First-principles data

Q: What does HSE give for HfP2O7 (hafnium pyrophosphate) (P-1, no. 2)?
A: The calculated band gap E_g is 7.35 eV.

Q: What does r2SCAN+U give for TiV2O7 (R-3, no. 148)?
A: The calculated band gap E_g is 2.53 eV.